First-principles data

Fr2Ag2ZrSe4 in C222 / r2SCAN+rVV10 / number of 4d electrons per silver atom in filled states: 9.8 / DOS-weighted average of E − E_VBM over occupied Ag 4d states: -3.40 eV / number of 4d electrons per zirconium atom in filled states: 2.9 / number of 4p electrons per selenium atom in filled states: 4.8 / DOS-weighted average of E − E_VBM over occupied Se 4p states: -1.96 eV